DFT results

| formula | system | theory | remark | result |
|---|---|---|---|---|
| α-cristobalite SiO2(101) with a single-silanol density of 4.9 nm⁻² | band of the symmetric Ge-O stretch of OH bonded to Ge (one mode per cell) at the reacting site before the step Ge-O-H* + Hf(NMe2)4 → Ge-O-Hf(NMe2)3* + HNMe2 (earlier: GeCl4 binds at O-H and loses Cl as HCl, then H2O replaces the grafted group's Cl with OH, releasing HCl (three times)), cell area 1.6 nm² | PBEsol | such values missed their lab check in r2SCAN+rVV10; less sure, as it couples to atoms that were held | harmonic frequency 672 cm-1 |
| 4H-silicon carbide | Mg–F defect pair (Mg_Si–F_i), 4H polytype, charge 0, Cs symmetry, local vibrational mode: the 2nd highest of 6, mainly a stretch of C-F | PBEsol at r2SCAN's lattice | may lie within the host's longitudinal optical band | harmonic vibrational frequency 969 cm-1 |
| hydroxylated (-111)-oriented monoclinic HfO2 surface with 2.3 × 10¹⁴ terminal and 2.3 × 10¹⁴ bridging OH per cm² | band of the bend of OH bonded to two Hf (the lower in wavenumber of 2 such; one mode per cell) at the reacting site before the step O-H* + AlMe3 → O-AlMe2* + CH4, cell area 1.3 nm² | r2SCAN+rVV10 | such values missed their lab check in r2SCAN+rVV10 | harmonic frequency 943 cm-1; harmonic wavenumber ν̃ of the deuterated analogue (D instead of H) 686 cm-1 |
| a-Si3N4 with 4.3 NH2 sites/nm² and 4.3 NH sites/nm² | band of the antisymmetric N-C stretch of CH3 bonded to N (mixed with the rock of CH3 bonded to N; the higher in wavenumber of 2 such; 3 modes per cell) at the reacting site after the step N-H* + Hf(NMe2)4 → N-Hf(NMe2)3* + HNMe2, cell area 1.2 nm² | rev-vdW-DF2 | such values missed their lab check in r2SCAN+rVV10; one small patch, and a learned potential made the glass; the product may have lower forms | harmonic vibrational frequency (intensity-weighted average) 1130 cm-1 |